{"compound": "Ag1 Au1 La2 O4", "space_group": "P-1", "system": "1 + 1 superlattice", "method": "HSE06", "mean bond length at the Ag site for 2-fold coordination [Å]": 2.186}
{"compound": "Ag1 Au1 K2 P2 Rb2", "space_group": "Pm", "system": "2 + 2 superlattice", "method": "HSE06", "mean bond length at the Ag site for 2-fold coordination [Å]": 2.449, "mean bond length at the Au site for 2-fold coordination [Å]": 2.405}